Calculated properties

We ran r2SCAN+rVV10 on Co8 Ni1 Pt2 (#8) (remark: doubtful: it includes the strain energy of another functional's geometry) and found that its enthalpy of mixing ΔH_mix from the C2/m end members Co8Ni3 and Co8Pt3 is 2.621 meV atom⁻¹.